First-principles data

We ran SevenNet-0+D3(BJ) (machine-learned potential) on monoclinic Ga2TeS4 (C2/m, No. 12) (remark: doubtful: the cell and its end members may not have kept one structure) and found that its energy of mixing from Ga2Te5 and Ga2S5 in the C2/m structure is -136.4 meV/atom.
We ran r2SCAN+D3(BJ) on monoclinic Ga2Te4S (C2/m, No. 12) (remark: doubtful: the cell and its end members may not have kept one structure) and found that its energy of mixing from Ga2Te5 and Ga2S5 in the C2/m structure is 120.2 meV/atom.